Relaxed structures from a DFT study of Sc at the Σ3 (110) twist grain boundary in bcc Mo

They can include metastable forms and reference structures, such as a clean host or a free molecule. Learned potentials proposed many of the starting structures, and made any amorphous part.

A periodic cell (Mo155Sc), relaxed in r2SCAN with the first 24 atoms held:
156
Lattice="7.7178 5.4573 0 -7.7178 5.4573 0 -1.2939 -1.0299 29.1011" pbc="T T T"
Mo -3.859 4.106 0.008
Mo 3.859 4.106 0.008
Mo -3.859 6.834 0.008
Mo 3.859 6.834 0.008
Mo -1.278 2.285 0.075
Mo 1.276 3.164 0.08
Mo -1.278 5.014 0.075
Mo 6.44 5.014 0.075
Mo -6.442 5.892 0.08
Mo 1.276 5.893 0.08
Mo -1.278 7.742 0.075
Mo 1.276 8.621 0.08
Mo -3.873 1.317 26.81
Mo 1.288 2.204 26.816
Mo -3.873 4.046 26.81
Mo 3.845 4.046 26.81
Mo -6.43 4.932 26.816
Mo 1.288 4.933 26.816
Mo -3.873 6.774 26.81
Mo 1.288 7.661 26.816
Mo -1.293 0.379 26.88
Mo -1.293 3.108 26.88
Mo -1.293 5.836 26.88
Mo -1.293 8.565 26.88
Mo -0.001 1.369 2.286
Mo 2.572 2.284 2.269
Mo -2.576 3.188 2.272
Mo -0.002 4.097 2.282
Mo -5.145 5.013 2.272
Mo 2.573 5.012 2.272
Mo -2.576 5.916 2.27
Mo 5.143 5.917 2.269
Mo -0.002 6.826 2.286
Mo 2.573 7.741 2.27
Mo -2.576 8.645 2.273
Mo -0.002 9.553 2.282
Mo -1.291 2.29 4.496
Mo 1.284 3.194 4.498
Mo -3.862 4.106 4.49
Mo 3.856 4.107 4.486
Mo -1.292 5.018 4.5
Mo 6.426 5.019 4.5
Mo -6.435 5.92 4.491
Mo 1.283 5.921 4.495
Mo -3.863 6.834 4.493
Mo 3.855 6.833 4.493
Mo -1.292 7.747 4.497
Mo 1.284 8.652 4.497
Mo -0.005 1.387 6.729
Mo 2.569 2.293 6.717
Mo -2.582 3.203 6.723
Mo -0.008 4.114 6.725
Mo -5.146 5.024 6.73
Mo 2.566 5.021 6.732
Mo -2.579 5.932 6.723
Mo 5.135 5.931 6.721
Mo -0.006 6.843 6.724
Mo 2.569 7.751 6.721
Mo -2.583 8.66 6.726
Mo -0.006 9.572 6.722
Mo -1.3 2.299 8.947
Mo -3.869 4.114 8.949
Mo -1.296 5.03 8.947
Mo -6.435 5.942 8.95
Mo 1.282 5.944 8.941
Mo -1.291 7.767 8.947
Mo 1.279 8.665 8.949
Mo 1.277 3.21 8.962
Mo 3.846 4.116 8.957
Mo 6.422 5.033 8.951
Mo -3.866 6.848 8.967
Mo 3.851 6.85 8.957
Mo 0.008 4.119 11.134
Mo -2.606 5.958 11.142
Mo -0.012 1.397 11.171
Mo 2.559 2.311 11.186
Mo -2.582 3.218 11.197
Mo -5.158 5.037 11.177
Mo 2.564 5.039 11.18
Mo 5.124 5.934 11.171
Mo -0.015 6.855 11.177
Mo 2.564 7.769 11.161
Mo -2.588 8.68 11.178
Mo -0.004 9.599 11.155
Mo -1.284 2.297 13.37
Mo 1.254 3.218 13.394
Mo -3.939 4.079 13.449
Sc -1.304 5.124 13.425
Mo 6.435 5.077 13.371
Mo -6.451 5.941 13.387
Mo 1.315 5.969 13.386
Mo -3.884 6.829 13.444
Mo 3.841 6.815 13.443
Mo -1.29 7.886 13.375
Mo 1.27 8.678 13.38
Mo 3.839 4.097 13.451
Mo -0.002 1.293 15.69
Mo -2.582 2.182 15.736
Mo 0.03 4.01 15.733
Mo 5.139 4.904 15.736
Mo 0.005 6.741 15.696
Mo -2.577 7.615 15.735
Mo -0.002 9.479 15.696
Mo -5.158 3.047 15.751
Mo 2.588 3.058 15.763
Mo -2.617 4.884 15.799
Mo -5.15 5.797 15.76
Mo 2.588 5.782 15.765
Mo -1.29 0.359 17.947
Mo -3.854 3.999 17.947
Mo -6.437 4.916 17.949
Mo 1.283 7.64 17.944
Mo -1.288 8.546 17.946
Mo 1.284 2.182 17.957
Mo -1.279 3.077 17.96
Mo 3.863 3.992 17.959
Mo 1.286 4.912 17.962
Mo -1.287 5.821 17.96
Mo -3.861 6.732 17.964
Mo 3.86 6.725 17.957
Mo -0.003 1.276 20.168
Mo -2.574 2.195 20.168
Mo -5.153 3.093 20.174
Mo 2.571 3.095 20.175
Mo -0.002 4.007 20.169
Mo -2.573 4.919 20.173
Mo 5.146 4.92 20.172
Mo -5.147 5.82 20.169
Mo 2.571 5.822 20.168
Mo -0.006 6.734 20.165
Mo -2.571 7.649 20.173
Mo -0.004 9.465 20.163
Mo -1.29 0.377 22.404
Mo -3.861 1.288 22.401
Mo 1.28 2.191 22.399
Mo -1.29 3.104 22.405
Mo -3.861 4.018 22.4
Mo 3.857 4.018 22.4
Mo -6.439 4.922 22.401
Mo 1.279 4.922 22.4
Mo -1.288 5.835 22.405
Mo -3.861 6.745 22.4
Mo 1.282 7.651 22.396
Mo -1.288 8.562 22.405
Mo -0.007 1.296 24.62
Mo -2.576 2.198 24.62
Mo -5.153 3.113 24.608
Mo 2.566 3.114 24.609
Mo -7.725 4.024 24.619
Mo -0.007 4.024 24.62
Mo -2.577 4.926 24.621
Mo 5.143 4.927 24.62
Mo -5.152 5.842 24.609
Mo 2.566 5.843 24.607
Mo -0.008 6.753 24.621
Mo -2.576 7.656 24.62

A periodic cell (Mo155Sc), relaxed in r2SCAN with the first 24 atoms held:
156
Lattice="7.7178 5.4573 0 -7.7178 5.4573 0 -1.2939 -1.0299 29.1011" pbc="T T T"
Mo -3.859 4.106 0.008
Mo 3.859 4.106 0.008
Mo -3.859 6.834 0.008
Mo 3.859 6.834 0.008
Mo -1.278 2.285 0.075
Mo 1.276 3.164 0.08
Mo -1.278 5.014 0.075
Mo 6.44 5.014 0.075
Mo -6.442 5.892 0.08
Mo 1.276 5.893 0.08
Mo -1.278 7.742 0.075
Mo 1.276 8.621 0.08
Mo -3.873 1.317 26.81
Mo 1.288 2.204 26.816
Mo -3.873 4.046 26.81
Mo 3.845 4.046 26.81
Mo -6.43 4.932 26.816
Mo 1.288 4.933 26.816
Mo -3.873 6.774 26.81
Mo 1.288 7.661 26.816
Mo -1.293 0.379 26.88
Mo -1.293 3.108 26.88
Mo -1.293 5.836 26.88
Mo -1.293 8.565 26.88
Mo 0 1.37 2.285
Mo 2.575 2.285 2.269
Mo -2.575 3.189 2.271
Mo -0.001 4.098 2.284
Mo -5.143 5.013 2.27
Mo 2.575 5.014 2.271
Mo -2.574 5.918 2.269
Mo 5.144 5.918 2.272
Mo -0.001 6.827 2.284
Mo 2.574 7.742 2.27
Mo -2.574 8.646 2.27
Mo 0 9.556 2.284
Mo -1.289 2.293 4.498
Mo 1.287 3.197 4.496
Mo -3.861 4.109 4.49
Mo 3.857 4.108 4.491
Mo -1.289 5.02 4.498
Mo 6.429 5.021 4.497
Mo -6.432 5.926 4.495
Mo 1.287 5.925 4.496
Mo -3.86 6.837 4.491
Mo 3.858 6.836 4.492
Mo -1.289 7.75 4.497
Mo 1.287 8.653 4.496
Mo -0.002 1.388 6.723
Mo 2.573 2.297 6.725
Mo -2.576 3.206 6.725
Mo -0.002 4.118 6.722
Mo -5.143 5.024 6.725
Mo 2.573 5.025 6.727
Mo -2.578 5.936 6.721
Mo 5.139 5.935 6.72
Mo -0.002 6.845 6.724
Mo 2.574 7.754 6.725
Mo -2.577 8.666 6.722
Mo -0.002 9.575 6.723
Mo -1.294 2.31 8.948
Mo -6.435 5.941 8.95
Mo -1.289 7.766 8.948
Mo 1.285 8.669 8.949
Mo 1.282 3.21 8.954
Mo -3.865 4.126 8.956
Mo 3.856 4.126 8.953
Mo -1.289 5.038 8.954
Mo 6.429 5.04 8.953
Mo 1.285 5.941 8.951
Mo -3.861 6.854 8.952
Mo 3.855 6.853 8.958
Mo 0.001 1.404 11.179
Mo 2.576 2.324 11.167
Mo -2.578 3.221 11.183
Mo -0.003 4.136 11.169
Mo -5.148 5.039 11.167
Mo 2.566 5.043 11.181
Mo -2.575 5.95 11.166
Mo 5.136 5.946 11.178
Mo 0 6.869 11.168
Mo 2.567 7.772 11.181
Mo -2.576 8.679 11.171
Mo -0.006 9.586 11.162
Mo -6.481 5.973 13.329
Mo -1.3 2.36 13.378
Mo 1.272 3.216 13.391
Mo -3.858 4.117 13.432
Mo 3.853 4.108 13.439
Mo -1.273 5.084 13.365
Mo 6.427 5.07 13.369
Mo 1.276 5.951 13.393
Mo -3.834 6.85 13.395
Mo 3.854 6.835 13.433
Mo -1.272 7.807 13.369
Mo 1.28 8.697 13.393
Mo -0.088 1.318 15.681
Mo -2.595 2.165 15.747
Mo -0.024 4.034 15.689
Mo -2.549 4.874 15.74
Mo 5.122 4.902 15.738
Sc -5.169 5.726 15.705
Mo -0.026 6.754 15.68
Mo -2.612 7.625 15.733
Mo -0.028 9.479 15.688
Mo -5.159 2.966 15.756
Mo 2.567 3.099 15.76
Mo 2.566 5.776 15.759
Mo 1.27 2.176 17.931
Mo -3.877 3.996 17.95
Mo -1.304 8.54 17.942
Mo -1.303 0.357 17.952
Mo -1.299 3.081 17.968
Mo 3.843 3.996 17.956
Mo -6.471 4.894 17.987
Mo 1.26 4.917 17.957
Mo -1.299 5.811 17.95
Mo -3.855 6.731 17.993
Mo 3.852 6.707 17.969
Mo 1.266 7.628 17.952
Mo -0.018 1.282 20.174
Mo -2.584 2.188 20.174
Mo -5.153 3.084 20.174
Mo 2.553 3.095 20.175
Mo -0.014 4.001 20.165
Mo -2.58 4.907 20.181
Mo 5.138 4.91 20.173
Mo -5.16 5.821 20.174
Mo 2.558 5.817 20.172
Mo -0.019 6.737 20.166
Mo -2.586 7.642 20.161
Mo -0.013 9.461 20.155
Mo -1.295 0.37 22.401
Mo -3.868 1.284 22.401
Mo 1.272 2.191 22.4
Mo -1.297 3.101 22.41
Mo -3.869 4.013 22.4
Mo 3.85 4.012 22.394
Mo -6.444 4.918 22.398
Mo 1.27 4.919 22.401
Mo -1.3 5.831 22.399
Mo -3.87 6.743 22.397
Mo 1.27 7.648 22.396
Mo -1.297 8.559 22.413
Mo -0.011 1.293 24.622
Mo -2.579 2.196 24.619
Mo -5.157 3.112 24.61
Mo 2.562 3.112 24.61
Mo -7.729 4.023 24.619
Mo -0.012 4.024 24.619
Mo -2.58 4.927 24.622
Mo 5.136 4.927 24.625
Mo -5.156 5.841 24.607
Mo 2.561 5.84 24.606
Mo -0.009 6.751 24.625
Mo -2.579 7.655 24.619

A periodic cell (Mo155Sc), relaxed in r2SCAN with the first 24 atoms held:
156
Lattice="7.7178 5.4573 0 -7.7178 5.4573 0 -1.2939 -1.0299 29.1011" pbc="T T T"
Mo -3.859 4.106 0.008
Mo 3.859 4.106 0.008
Mo -3.859 6.834 0.008
Mo 3.859 6.834 0.008
Mo -1.278 2.285 0.075
Mo 1.276 3.164 0.08
Mo -1.278 5.014 0.075
Mo 6.44 5.014 0.075
Mo -6.442 5.892 0.08
Mo 1.276 5.893 0.08
Mo -1.278 7.742 0.075
Mo 1.276 8.621 0.08
Mo -3.873 1.317 26.81
Mo 1.288 2.204 26.816
Mo -3.873 4.046 26.81
Mo 3.845 4.046 26.81
Mo -6.43 4.932 26.816
Mo 1.288 4.933 26.816
Mo -3.873 6.774 26.81
Mo 1.288 7.661 26.816
Mo -1.293 0.379 26.88
Mo -1.293 3.108 26.88
Mo -1.293 5.836 26.88
Mo -1.293 8.565 26.88
Mo 0.003 1.353 2.282
Mo 2.579 2.267 2.272
Mo -2.57 3.171 2.269
Mo 0.003 4.081 2.286
Mo -5.139 4.995 2.27
Mo 2.577 4.996 2.269
Mo -2.57 5.899 2.271
Mo 5.147 5.9 2.271
Mo 0.004 6.811 2.281
Mo 2.579 7.724 2.273
Mo -2.57 8.629 2.269
Mo 0.004 9.539 2.286
Mo -1.282 2.258 4.499
Mo 1.293 3.163 4.495
Mo -3.853 4.076 4.492
Mo 3.866 4.077 4.493
Mo -1.281 4.989 4.492
Mo 6.436 4.988 4.496
Mo -6.423 5.892 4.498
Mo 1.294 5.891 4.498
Mo -3.854 6.804 4.489
Mo 3.864 6.803 4.486
Mo -1.282 7.715 4.498
Mo 1.294 8.62 4.495
Mo 0.01 1.338 6.724
Mo 2.585 2.248 6.724
Mo -2.567 3.158 6.716
Mo 0.009 4.064 6.729
Mo -5.136 4.977 6.725
Mo 2.585 4.977 6.722
Mo -2.569 5.884 6.728
Mo 5.154 5.888 6.73
Mo 0.008 6.794 6.722
Mo 2.586 7.706 6.727
Mo -2.567 8.615 6.719
Mo 0.009 9.524 6.723
Mo 1.302 3.153 8.945
Mo -1.281 4.967 8.95
Mo 6.437 4.965 8.941
Mo -6.419 5.878 8.946
Mo 1.299 5.876 8.949
Mo -3.846 6.795 8.948
Mo -1.276 7.702 8.95
Mo 1.293 8.599 8.946
Mo -1.275 2.241 8.962
Mo -3.85 4.06 8.967
Mo 3.869 4.058 8.957
Mo 3.873 6.793 8.957
Mo -0.005 1.335 11.133
Mo -5.109 4.95 11.142
Mo 2.586 2.233 11.196
Mo -2.558 3.138 11.186
Mo 0.014 4.057 11.169
Mo 2.596 4.974 11.171
Mo -2.558 5.869 11.177
Mo 5.156 5.867 11.181
Mo 0.006 6.769 11.153
Mo 2.591 7.685 11.178
Mo -2.562 8.595 11.161
Mo 0.018 9.513 11.177
Mo -1.248 2.236 13.387
Mo 1.289 3.166 13.369
Mo -3.832 4.052 13.449
Mo 3.881 4.067 13.448
Mo 6.408 4.945 13.381
Mo -1.262 4.971 13.38
Sc -6.408 5.801 13.421
Mo 1.287 5.843 13.371
Mo -1.266 7.691 13.373
Mo 1.29 8.495 13.368
Mo -3.772 6.803 13.453
Mo 3.878 6.785 13.457
Mo -0.039 1.345 15.734
Mo 2.577 3.135 15.742
Mo -5.143 3.167 15.742
Mo -0.003 4.06 15.685
Mo 2.574 5.875 15.745
Mo 0 6.788 15.69
Mo -2.563 7.73 15.749
Mo -0.006 9.526 15.686
Mo -2.595 2.259 15.759
Mo -2.571 4.982 15.756
Mo 5.124 4.991 15.765
Mo -5.1 5.895 15.814
Mo 1.285 4.973 17.946
Mo -1.284 5.873 17.949
Mo 1.283 7.702 17.945
Mo -1.287 8.605 17.945
Mo -1.29 0.419 17.962
Mo 1.275 2.255 17.961
Mo -1.289 3.15 17.957
Mo -3.859 4.052 17.966
Mo 3.857 4.06 17.959
Mo -6.437 4.969 17.961
Mo -3.864 6.787 17.951
Mo 3.852 6.794 17.96
Mo -0.006 1.326 20.169
Mo -2.574 2.236 20.176
Mo -5.152 3.14 20.173
Mo 2.569 3.136 20.168
Mo -0.006 4.056 20.168
Mo -2.575 4.969 20.17
Mo 5.143 4.966 20.169
Mo -5.149 5.869 20.174
Mo 2.567 5.869 20.171
Mo -0.004 6.781 20.163
Mo -2.569 7.696 20.176
Mo -0.002 9.512 20.165
Mo -1.29 0.406 22.407
Mo -3.863 1.32 22.4
Mo 1.279 2.223 22.398
Mo -1.291 3.137 22.406
Mo -3.862 4.049 22.4
Mo 3.855 4.05 22.401
Mo -6.441 4.95 22.398
Mo 1.28 4.952 22.397
Mo -1.289 5.863 22.408
Mo -3.862 6.776 22.401
Mo 1.277 7.68 22.399
Mo -1.292 8.591 22.403
Mo -0.008 1.312 24.62
Mo -2.577 2.215 24.62
Mo -5.152 3.13 24.609
Mo 2.565 3.13 24.609
Mo -7.724 4.041 24.621
Mo -0.007 4.039 24.62
Mo -2.576 4.944 24.621
Mo 5.142 4.943 24.619
Mo -5.151 5.86 24.61
Mo 2.565 5.859 24.609
Mo -0.008 6.769 24.618
Mo -2.576 7.673 24.619

A periodic cell (Mo155Sc), relaxed in r2SCAN with the first 24 atoms held:
156
Lattice="7.7178 5.4573 0 -7.7178 5.4573 0 -1.2939 -1.0299 29.1011" pbc="T T T"
Mo -3.859 4.106 0.008
Mo 3.859 4.106 0.008
Mo -3.859 6.834 0.008
Mo 3.859 6.834 0.008
Mo -1.278 2.285 0.075
Mo 1.276 3.164 0.08
Mo -1.278 5.014 0.075
Mo 6.44 5.014 0.075
Mo -6.442 5.892 0.08
Mo 1.276 5.893 0.08
Mo -1.278 7.742 0.075
Mo 1.276 8.621 0.08
Mo -3.873 1.317 26.81
Mo 1.288 2.204 26.816
Mo -3.873 4.046 26.81
Mo 3.845 4.046 26.81
Mo -6.43 4.932 26.816
Mo 1.288 4.933 26.816
Mo -3.873 6.774 26.81
Mo 1.288 7.661 26.816
Mo -1.293 0.379 26.88
Mo -1.293 3.108 26.88
Mo -1.293 5.836 26.88
Mo -1.293 8.565 26.88
Mo 0 1.365 2.285
Mo 2.574 2.28 2.27
Mo -2.574 3.183 2.272
Mo -0.001 4.093 2.283
Mo -5.144 5.008 2.272
Mo 2.573 5.008 2.272
Mo -2.575 5.912 2.27
Mo 5.143 5.911 2.269
Mo -0.001 6.821 2.285
Mo 2.574 7.737 2.269
Mo -2.575 8.641 2.272
Mo -0.001 9.551 2.284
Mo -1.291 2.281 4.494
Mo 1.286 3.186 4.497
Mo -3.86 4.098 4.491
Mo 3.857 4.098 4.49
Mo -1.29 5.01 4.498
Mo 6.429 5.012 4.498
Mo -6.432 5.915 4.495
Mo 1.287 5.915 4.493
Mo -3.861 6.827 4.493
Mo 3.857 6.826 4.493
Mo -1.29 7.738 4.496
Mo 1.285 8.642 4.497
Mo -0.002 1.375 6.728
Mo 2.573 2.281 6.726
Mo -2.578 3.194 6.727
Mo -0.004 4.101 6.718
Mo -5.146 5.009 6.725
Mo 2.571 5.008 6.729
Mo -2.58 5.921 6.724
Mo 5.139 5.922 6.722
Mo -0.005 6.827 6.728
Mo 2.572 7.738 6.724
Mo -2.578 8.651 6.723
Mo -0.004 9.558 6.72
Mo -6.438 5.914 8.943
Mo -1.29 7.751 8.944
Mo 1.282 8.649 8.949
Mo -1.291 2.291 8.952
Mo 1.284 3.192 8.96
Mo -3.868 4.099 8.953
Mo 3.858 4.108 8.954
Mo -1.295 5.017 8.962
Mo 6.425 5.017 8.95
Mo 1.281 5.918 8.951
Mo -3.864 6.833 8.95
Mo 3.854 6.833 8.955
Mo 2.549 2.297 11.148
Mo -2.562 5.915 11.147
Mo -0.009 1.381 11.166
Mo -2.584 3.188 11.182
Mo -0.005 4.108 11.173
Mo -5.152 5.02 11.185
Mo 2.572 5.024 11.182
Mo 5.144 5.932 11.172
Mo -0.003 6.838 11.167
Mo 2.561 7.738 11.173
Mo -2.579 8.65 11.187
Mo -0.007 9.566 11.151
Mo -1.278 2.316 13.383
Mo 1.277 3.196 13.387
Mo 3.849 4.15 13.444
Mo -1.289 5.041 13.384
Mo 6.445 5.058 13.379
Mo -6.493 5.892 13.381
Mo 1.267 5.915 13.388
Mo 3.853 6.816 13.446
Mo -1.234 7.798 13.38
Mo 1.264 8.633 13.386
Mo -3.862 4.022 13.452
Sc -3.867 6.81 13.464
Mo -0.015 1.312 15.691
Mo -0.008 4.035 15.696
Mo 5.13 4.93 15.742
Mo 0.002 6.756 15.693
Mo -0.005 9.493 15.694
Mo -2.584 2.193 15.753
Mo -5.145 3.084 15.754
Mo 2.569 3.089 15.76
Mo -2.587 4.921 15.754
Mo -5.162 5.809 15.781
Mo 2.57 5.82 15.761
Mo -2.566 7.664 15.778
Mo -6.439 4.933 17.941
Mo -1.293 8.56 17.938
Mo -1.29 0.375 17.951
Mo 1.274 2.208 17.956
Mo -1.291 3.104 17.953
Mo -3.861 4.011 17.964
Mo 3.85 4.019 17.964
Mo 1.278 4.931 17.953
Mo -1.287 5.827 17.956
Mo -3.863 6.743 17.969
Mo 3.854 6.743 17.962
Mo 1.277 7.66 17.952
Mo -0.007 1.289 20.162
Mo -2.576 2.203 20.174
Mo -5.154 3.109 20.169
Mo 2.565 3.108 20.173
Mo -0.007 4.02 20.169
Mo -2.576 4.932 20.174
Mo 5.143 4.93 20.169
Mo -5.151 5.837 20.17
Mo 2.565 5.837 20.173
Mo -0.009 6.753 20.162
Mo -2.576 7.661 20.171
Mo -0.007 9.478 20.173
Mo -1.293 0.386 22.408
Mo -3.864 1.297 22.398
Mo 1.277 2.2 22.4
Mo -1.291 3.112 22.405
Mo -3.865 4.026 22.4
Mo 3.854 4.026 22.4
Mo -6.442 4.93 22.397
Mo 1.276 4.931 22.398
Mo -1.293 5.843 22.406
Mo -3.864 6.755 22.398
Mo 1.277 7.656 22.401
Mo -1.291 8.57 22.403
Mo -0.008 1.299 24.619
Mo -2.578 2.203 24.621
Mo -5.153 3.118 24.607
Mo 2.564 3.118 24.608
Mo -7.726 4.029 24.62
Mo -0.008 4.029 24.62
Mo -2.577 4.932 24.619
Mo 5.141 4.931 24.619
Mo -5.153 5.847 24.61
Mo 2.565 5.846 24.61
Mo -0.008 6.758 24.619
Mo -2.577 7.661 24.621

A periodic cell (Mo155Sc), relaxed in r2SCAN with the first 24 atoms held:
156
Lattice="7.7178 5.4573 0 -7.7178 5.4573 0 -1.2939 -1.0299 29.1011" pbc="T T T"
Mo -3.859 4.106 0.008
Mo 3.859 4.106 0.008
Mo -3.859 6.834 0.008
Mo 3.859 6.834 0.008
Mo -1.278 2.285 0.075
Mo 1.276 3.164 0.08
Mo -1.278 5.014 0.075
Mo 6.44 5.014 0.075
Mo -6.442 5.892 0.08
Mo 1.276 5.893 0.08
Mo -1.278 7.742 0.075
Mo 1.276 8.621 0.08
Mo -3.873 1.317 26.81
Mo 1.288 2.204 26.816
Mo -3.873 4.046 26.81
Mo 3.845 4.046 26.81
Mo -6.43 4.932 26.816
Mo 1.288 4.933 26.816
Mo -3.873 6.774 26.81
Mo 1.288 7.661 26.816
Mo -1.293 0.379 26.88
Mo -1.293 3.108 26.88
Mo -1.293 5.836 26.88
Mo -1.293 8.565 26.88
Mo -0.001 1.365 2.284
Mo 2.574 2.281 2.269
Mo -2.574 3.184 2.271
Mo -0.001 4.095 2.283
Mo -5.144 5.009 2.271
Mo 2.574 5.009 2.271
Mo -2.575 5.913 2.27
Mo 5.143 5.912 2.27
Mo -0.001 6.823 2.284
Mo 2.574 7.738 2.271
Mo -2.575 8.642 2.271
Mo -0.001 9.551 2.283
Mo -1.289 2.283 4.496
Mo 1.287 3.187 4.497
Mo -3.86 4.099 4.491
Mo 3.857 4.099 4.491
Mo -1.289 5.012 4.498
Mo 6.428 5.012 4.498
Mo -6.432 5.915 4.495
Mo 1.286 5.915 4.495
Mo -3.86 6.828 4.492
Mo 3.857 6.828 4.492
Mo -1.289 7.741 4.496
Mo 1.286 8.644 4.497
Mo -0.003 1.375 6.725
Mo 2.572 2.282 6.724
Mo -2.579 3.195 6.725
Mo -0.003 4.103 6.723
Mo -5.145 5.012 6.726
Mo 2.573 5.013 6.725
Mo -2.578 5.924 6.72
Mo 5.14 5.924 6.722
Mo -0.003 6.832 6.726
Mo 2.572 7.739 6.722
Mo -2.579 8.651 6.723
Mo -0.003 9.56 6.723
Mo 1.284 3.196 8.948
Mo -3.863 4.106 8.949
Mo 1.283 5.924 8.948
Mo -1.291 7.747 8.949
Mo -1.29 2.29 8.952
Mo 3.855 4.106 8.953
Mo -1.293 5.018 8.954
Mo 6.426 5.018 8.95
Mo -6.435 5.924 8.951
Mo -3.865 6.833 8.959
Mo 3.856 6.838 8.959
Mo 1.285 8.655 8.954
Mo -0.005 1.385 11.158
Mo 2.573 2.299 11.172
Mo -2.579 3.196 11.186
Mo -0.002 4.115 11.162
Mo -5.152 5.023 11.19
Mo 2.568 5.022 11.175
Mo -2.58 5.925 11.176
Mo 5.134 5.92 11.171
Mo -0.005 6.842 11.165
Mo 2.569 7.751 11.177
Mo -2.579 8.654 11.175
Mo -0.008 9.566 11.163
Mo -1.3 2.323 13.35
Mo 1.272 3.2 13.374
Mo -3.862 4.089 13.434
Mo 3.852 4.09 13.433
Mo -1.284 5.049 13.375
Mo 6.432 5.042 13.369
Mo -6.424 5.914 13.352
Mo 1.275 5.926 13.375
Mo -3.856 6.826 13.436
Mo 3.846 6.813 13.438
Mo -1.285 7.769 13.369
Mo 1.274 8.648 13.385
Sc -0.011 1.312 15.665
Mo -2.639 2.223 15.746
Mo 2.562 3.083 15.746
Mo -0.006 4.1 15.68
Mo -2.597 4.937 15.742
Mo 5.136 4.917 15.739
Mo 2.575 5.808 15.747
Mo -0.009 6.763 15.684
Mo -2.593 7.657 15.739
Mo -0.013 9.429 15.688
Mo -5.138 3.066 15.751
Mo -5.096 5.783 15.751
Mo -1.295 3.102 17.945
Mo -6.442 4.93 17.941
Mo 1.271 4.935 17.947
Mo -1.289 8.553 17.947
Mo -1.313 0.367 17.981
Mo 1.294 2.207 17.98
Mo -3.867 4.013 17.976
Mo 3.852 4.013 17.952
Mo -1.301 5.841 17.955
Mo -3.864 6.74 17.96
Mo 3.848 6.74 17.96
Mo 1.283 7.648 17.956
Mo -0.009 1.29 20.172
Mo -2.581 2.209 20.18
Mo -5.155 3.106 20.172
Mo 2.561 3.105 20.161
Mo -0.014 4.024 20.168
Mo -2.578 4.931 20.174
Mo 5.142 4.931 20.163
Mo -5.151 5.828 20.178
Mo 2.565 5.831 20.171
Mo -0.01 6.747 20.167
Mo -2.58 7.663 20.172
Mo -0.005 9.472 20.167
Mo -1.292 0.384 22.404
Mo -3.864 1.294 22.395
Mo 1.275 2.199 22.398
Mo -1.294 3.113 22.406
Mo -3.865 4.025 22.404
Mo 3.852 4.025 22.405
Mo -6.442 4.927 22.4
Mo 1.276 4.926 22.395
Mo -1.293 5.842 22.406
Mo -3.867 6.756 22.395
Mo 1.276 7.656 22.4
Mo -1.294 8.571 22.401
Mo -0.009 1.299 24.619
Mo -2.577 2.202 24.622
Mo -5.153 3.117 24.608
Mo 2.564 3.118 24.608
Mo -7.727 4.029 24.621
Mo -0.009 4.028 24.621
Mo -2.578 4.933 24.619
Mo 5.14 4.931 24.619
Mo -5.154 5.848 24.61
Mo 2.563 5.848 24.613
Mo -0.009 6.757 24.618
Mo -2.576 7.659 24.624
